First-principles data

* bare (110) facet of GaSb, etch step (*Cl)(*SbCl)GaCl2 → the surface without it + GaCl3(g) (GaCl3 leaving; once the site has reacted with 3 Cl2), surface unit cell of 1.58 nm²: r²SCAN+rVV10 (remark: not checked against measurements; other bonds change too) reaction energy (to the separated products) 0.37 eV, desorption energy of the gaseous product 1.54 eV
* gaseous HfOI, name: iodooxohafnium: binary-encounter-Bethe (BEB) theory on G0W0 levels//ωB97X-D3(BJ) (remark: not checked against measurements) peak total electron-impact ionization cross section 12.2 Å², electron energy at the peak of the ionization cross section 60 eV
* amorphous SiOₓ with x = 1.5 (modelled as Si44O66), reaction Si-O + HCl → Si-Cl + H-O of one molecule with one Si-O bond, at one 1.66 Å bond picked for a low transition state, with the attacked Si bonded to 2 O and 2 Si, and the leaving O to 2 Si at an angle of 145° to the bond: rev-vdW-DF2 on r²SCAN+rVV10 geometries (remark: barely checked against measurements; the glass is a bond-switching model; probably about 0.2 eV too low, to judge by coupled cluster on molecules) transition-state energy (relative to the free gas and the empty glass) 0.21 eV, activation barrier (from the molecule's lowest state beside the bond) 0.57 eV
* the reaction Ta((CH3)3CN)(N(CH3)2)2(NH)* + H* → Ta((CH3)3CN)(N(CH3)2)(NH)* + HN(CH3)2* on N-terminated ε-TaN(10-11): RPBE//rev-vdW-DF2 activation barrier from the separately adsorbed reactants 2.47 eV
* monoclinic HfO2, Nb replacing Hf neighboring Y replacing Hf, charge -1, spin 1/2, about C1 symmetry, nucleus: Hf with 7 O at 2.06 to 2.25 Å, 3.44 Å from the atom with the most spin: DD-PBE0 on HSE06 geometries net spin on the atom (in its Voronoi cell) 0.004 electrons
* anatase TiO2, Co replacing Ti, charge 0, spin 1/2, about C2v symmetry, nucleus: O with 1 Co at 1.88 Å and 2 Ti at 1.94 to 2.00 Å, 1.88 Å from the atom with the most spin, mean of 2 alike: r²SCAN on HSE06 geometries (remark: a lower, rearranged state exists; in a test radical the isotropic part was over 25% off the all-electron value) isotropic ¹⁷O hyperfine coupling a -9.91 MHz, axial ¹⁷O hyperfine coupling b (A∥ = a + 2b) -7.38 MHz
* bare Ir(111), C atom (in C5H7O2; bonded to O and 2 C; one of 2 alike) of the adsorbed product of the step Cu(acac)2 → Cu(acac)* + acac*, coverage 0.98 per nm²: RPBE ΔSCF on r²SCAN+rVV10 geometries (remark: not checked against measurements; the product may have lower forms) core-level C 1s binding-energy shift (relative to C bonded to 4 H in gaseous CH4, after adding the adsorbate-free surface's work function) -0.04 eV
* amorphous Ta2O5 with 4.7 OH per nm², Si atom (bonded to N and 3 C) of intact adsorbed SiMe3(NMe2), coverage 0.79 per nm²: r²SCAN on r²SCAN+rVV10 geometries (remark: one small patch, and a learned potential made the glass; the surface is metastable, as it has a lower form; at best metastable, as a reacted form is lower) Bader charge of Si (ground state) 2.83 e, Bader charge of Si (with the core hole, counting its charge) 2.05 e, adsorbate's gain of Bader electrons with the core hole (which overstates the charge transfer) 0.11
* clean Rh(111), reaction SiMe3* → SiMe2* + Me* (further dissociation; following SiMe3(NMe2) → SiMe3* + NMe2*; the grafted Si is bonded to one Rh of the surface), surface cell area 0.99 nm²: r²SCAN+rVV10 (remark: r2SCAN+rVV10's magnetism here may be an artefact) zero-point correction to the activation barrier -0.02 eV, zero-point correction to the reaction energy -0.03 eV
* decomposition of surface-bound SiHCl3 to surface-bound SiCl3 and H on Si-terminated MnP-type RhSi(011) (b < a < c) bearing a Cl precoverage of 7.6 per nm², 1.58 nm² surface supercell: rev-vdW-DF2 (remark: the layer rearranges into a higher form than its reference, and a lower one may exist) Si-H distance in the transition state (breaking bond) 1.61 Å, magnitude of the transition state's imaginary frequency (rigid slab) 95 cm-1, net Bader charge on the adsorbate in the transition state 0.02 e, zero-point correction to the forward barrier -0.04 eV
* a bilayer of PtSSe (Se-Pt-S from the bottom) on H-MoTe2 with its upper layer shifted 7/12 of the cell's long diagonal from AbA AcB stacking, sites lettered from the bottom, anions in capitals, strained to a common lattice, AbA BaC is at 1/3: r²SCAN+rVV10 (remark: not checked against measurements) energy relative to AbA BaC stacking 26.17 meV per unit cell, interlayer spacing between the facing atomic planes 3.482 Å, electrostatic potential step (vacuum above minus below) -847.4 mV
* glassy ZnSnO3, reaction Zn-O + H2 → Zn-H + H-O of one molecule with one Zn-O bond, at the bond site of the lowest-energy saddle point identified: PBE0-D3(BJ) on r²SCAN+rVV10 geometries (remark: barely checked against measurements; a learned potential made the glass; probably about 0.2 eV too low, to judge by coupled cluster on molecules; the search is unsure in glasses with a metal; reducing the cations instead may be far more favourable; the molecule may have easier ways to react) activation barrier (from the molecule's lowest state beside the bond) 0.37 eV
* Ir(C2H4) on Al/Ir-terminated IrAl(110) with 5.9 preadsorbed AlCl per nm², 1.02 nm² surface supercell: r²SCAN+rVV10//rev-vdW-DF2 (remark: the same calculation in rev-vdW-DF2 missed its lab check on clean surfaces) formation energy (against Ir(s), CH4(g) and H2(g)) 0.53 eV, change in adsorption energy from the clean surface (positive if weaker) -1.91 eV
* bare Cu(100), C atom (bonded to 3 H and N; one of 2 alike) of intact adsorbed SiMe3(NMe2), coverage 0.99 per nm²: r²SCAN on r²SCAN+rVV10 geometries Bader charge of C (ground state) 0.24 e, Bader charge of C (with the core hole, counting its charge) -0.82 e, adsorbate's gain of Bader electrons with the core hole (which overstates the charge transfer) 0.38
* oxygen vacancy (V_O) in amorphous indium lanthanum oxide with In:La = 5:1: HISS (remark: a learned potential made the glass; not checked against measurements; some of its traps are shallow in r2SCAN, and may ionise in a larger cell; at some sites another trap is over 1 eV lower) standard deviation over sites of the transition level (+2/0) 0.49 eV, standard deviation over sites of the transition level (+2/0, after any downhill hop at each charge) 0.52 eV, standard deviation over sites of the transition level (+2/0, with both charges kept at one site) 0.51 eV
* clean monoclinic ZrO2(-111) surface, surface Zr atom (bonded to 6 O, and to I of the adsorbate; 1.2 Å below the adsorbate-free surface's top heavy atom; one of 2 alike) beside intact adsorbed SiH2I2, surface coverage 0.75 nm⁻²: PBEsol ΔSCF on r²SCAN+rVV10 geometries (remark: its lab check passed, but had no case like this; partly dissociated, with a bond stretched by over 18%; its calibration, in a metal, may not carry over; at best metastable, as a reacted form is lower; less sure for a transition metal in a compound) core-level Zr 3d5/2 binding energy (from the vacuum level of the adsorbate-free surface, calibrated to one measured line) 186.49 eV
* interstitial O near the interface of amorphous HfO2 on amorphous InGaZnO4, 5.5 Å into the amorphous HfO2 from interface 2, bonded to 2 Hf + 1 O at charge +2, bonded to 3 Hf at charge -2: TASK (remark: one site in one model; shallow levels aren't counted; the defect moves or rebonds away from this site) stable charge with the Fermi level at the VBM of amorphous InGaZnO4 2 e, stable charge with the Fermi level at the CBM of amorphous InGaZnO4 -2 e
* indium gallium oxide (amorphous, 1 In per 2 Ga), O atom (bonded to 1 In and 2 Ga; 3.52 Å from the defect) at interstitial H (charge +1; as a hydroxyl; nearest metals Ga at 2.5 Å, In at 2.6 Å, Ga at 2.6 Å, In at 2.7 Å and In at 2.9 Å): HSE06 on r²SCAN geometries (remark: such values missed their lab check; a learned potential made the glass) quadrupole coupling C_Q of ¹⁷O 3.21 MHz
* tetragonal rutile SnO2, N replacing O neighboring N replacing O, charge +2, spin 1, about C1 symmetry, nucleus: Sn with 4 O at 1.94 to 2.08 Å and 2 N at 2.12 to 2.41 Å, 2.12 Å from the atom with the most spin: DFT-HSE06 (remark: the isotropic part lacks core polarization) isotropic ¹¹⁹Sn hyperfine coupling a -122 MHz, axial ¹¹⁹Sn hyperfine coupling b (A∥ = a + 2b) -24.8 MHz
* gas-phase reaction Sc(Me-amd)3 → Sc(CH3NC(CH3)NCH2)(Me-amd) + HMe-amd, HMe-amd: N,N'-dimethylacetamidine, Me-amd: N,N'-dimethylacetamidinate: transition-state theory on PBE0-D3(BJ) with Lindemann falloff (remark: the same calculation in ωB97M-V missed its lab check on main-group rates; the saddle lies below the separated products; a bond opens before this saddle, over an unknown barrier) log10 of an upper bound on the rate constant in s⁻¹ (300 °C, in 100 Pa of N2) -7.4
* wurtzite-phase Al0.75Y0.25N (0001) layer between two grounded C-terminated TaC (111) contacts, idealized single-domain stack with sharp interfaces, film of 8 cation planes with minority cations ordered in zigzag chains, its in-plane lattice imposed on TaC (NaCl prototype): PBEsol on r²SCAN+rVV10 geometries (remark: the same calculation in r2SCAN+rVV10 missed its lab check; the electrode is strained by up to 6.2%; includes any change in the interface's bonding) change in the electron barrier on polarization switching (pointing away from the electrode minus toward it) -0.83 eV
* germanium vacancy close to the Ge(001)/HfO2 interface, Ge region, 1.8 Å from its upper (001) boundary with HfO2 (interface no. 1), 4 Ge in the site's first coordination shell: DFT-HSE06 (remark: one site in one model; one charge is only metastable; includes a wider rearrangement of the stack; not converged with the cell's size; this method missed its lab check) transition level above valence band of amorphous HfO2 (-2/-3) 3.94 eV, transition level below conduction band of amorphous HfO2 (-2/-3) 1.61 eV, transition level above valence band of Ge (-2/-4) 1.63 eV, transition level below conduction band of Ge (-2/-4) -0.96 eV, transition level above valence band of amorphous HfO2 (-2/-4) 3.50 eV, transition level below conduction band of amorphous HfO2 (-2/-4) 2.06 eV
* amorphous 3:1:1 indium-gallium-zinc oxide, Ga atom (bonded to 4 O; 2.95 Å from the defect) at an O vacancy with one H 2.2 Å away (charge -1; as H on metal; the missing O was bonded to 2 In and 1 Zn; the metals nearest to the vacant site are In at 1.6 Å, Zn at 1.7 Å, In at 2.4 Å, Ga at 3.3 Å and In at 3.5 Å): HSE06 on r²SCAN geometries (remark: such values missed their lab check; a learned potential made the glass; it may ionize in a larger cell; metals trap two of the electrons, and in HSE06 such forms are almost never as stable as charge +1) quadrupole coupling C_Q of ⁷¹Ga 26.3 MHz
* amorphous 2:3:1 indium-gallium-zinc oxide, Ga atom (neighbours O at 1.80, 1.82, 1.90 and 1.92 Å; nearest metal In at 3.00 Å), defect-free, melt-quenched sample 3: HSE06 ΔSCF on r²SCAN geometries (remark: not checked against measurements; a learned potential made the glass) core-level Ga 2p binding-energy shift (relative to its element's mean in the defect-free film) 0.05 eV
* amorphous In-Ga-Zn oxide (In:Ga:Zn = 10:1:1), O atom (neighbours In at 2.05 Å (which has 5 O), In at 2.09 Å (6 O), In at 2.10 Å (4 O); 2.18 Å from the defect) at an O vacancy (charge +2; the missing O was bonded to 4 In; nearest metals In at 2.2 Å, In at 2.4 Å, In at 2.7 Å, In at 2.8 Å and In at 3.5 Å): DFT-r2SCAN (remark: such values missed their lab check; a learned potential made the glass) quadrupole coupling C_Q of ¹⁷O 6.36 MHz, field-gradient asymmetry η 0.41
* IrO2 in P42/mnm, C in an interstitial position, alternative low-energy site, C replacing and ejecting O, 1 O neighbours, displaced O host atoms, 0.46 Å from the closest ideal O position: DFT-r2SCAN shortest C-O distance 1.26 Å
* clean p(2×2)-reconstructed Si0.5Ge0.5(100) surface with asymmetric dimers, Cl atom (in BCl2; bonded to B; one of 2 alike) of reacted BCl3 (split into BCl2 (on Ge) and Cl (on Si)), surface coverage 0.82 nm⁻²: r²SCAN on r²SCAN+rVV10 geometries (remark: one random arrangement of the alloy; other products may be lower) Bader charge of Cl (ground state) -0.70 e, Bader charge of Cl (with the core hole, counting its charge) 0.01 e, adsorbate's gain of Bader electrons with the core hole (which overstates the charge transfer) 0.43
* bare Ru(0001), Si atom (in Cl3Si; bonded to 3 Cl, and to Ru of the surface) of the adsorbed product of the step SiCl4 → SiCl3* + Cl*, coverage 0.99 per nm²: PBEsol ΔSCF on r²SCAN+rVV10 geometries (remark: not checked against measurements; the product may have lower forms) core-level Si 2p3/2 binding-energy shift (relative to Si bonded to 4 Cl in gaseous SiCl4, after adding the adsorbate-free surface's work function) -3.48 eV
* Mo3Si in Pm-3n, Y replacing Mo, chemical potentials bounded by the elemental phases or spontaneous vacancy formation, competing compounds not considered: RPBE on r²SCAN geometries (remark: not checked against measurements) solution energy (Mo-rich, Y from bulk Y) 1.72 eV, solution energy (Si-rich, Y from bulk Y) 1.31 eV
* Cu2O in Pn-3m, Mg on Cu's site, net spin 1 μB at charge 0 and 0 μB at charge -1, in a metastable form at charge 0: HISS + one-dimensional multiphonon theory with HSE06 coupling (remark: from an extrapolated curve; such values missed their lab check badly, and real capture can be far faster) direct multiphonon capture cross-section at 300 K (electron capture at charge 0) 2.8e-16 cm²
* β-Ga2O3 in C2/m, interstitial Zn, charge +2, no free-carrier scattering, 1e20 defects/cm³, averaged over directions: HSE06 (partly with r²SCAN force constants) + T-matrix and Boltzmann transport (remark: the same calculation in r2SCAN missed its lab check on dopants that give free carriers; the defect's scattering is probably a little low; probably a little high, from the phonon mesh) reduction of the lattice thermal conductivity at 300 K 27 %, added thermal resistivity at 300 K 23 m K/kW
* amorphous 1:4:1 indium-gallium-zinc oxide, O atom (bonded to 3 In and 1 Ga; 3.11 Å from the defect) at interstitial H (charge -1; as H on metal; nearest metals In at 1.7 Å, Ga at 2.6 Å, In at 2.7 Å, Ga at 2.8 Å and Zn at 2.8 Å): HSE06 on r²SCAN geometries (remark: such values missed their lab check; a learned potential made the glass; usually not the lowest form at this charge) quadrupole coupling C_Q of ¹⁷O -2.86 MHz